Calculated properties

Task: estimate the r2SCAN+rVV10 result for AlMe2Cl adsorbed on bare Pd(111) (coverage 0.95 per nm², intact) (remark: partly dissociated, with a bond stretched by over 18%).
Answer: d_min(Al_ads-Pd_surf) 2.42 angstrom, d_min(Cl_ads-Pd_surf) 2.49 angstrom, d_min(C_ads-Pd_surf) 2.12 angstrom, largest Al-C bond length change upon adsorption 0.379 angstrom, largest Al-Cl bond length change upon adsorption 0.129 angstrom and largest C-H bond length change upon adsorption 0.012 angstrom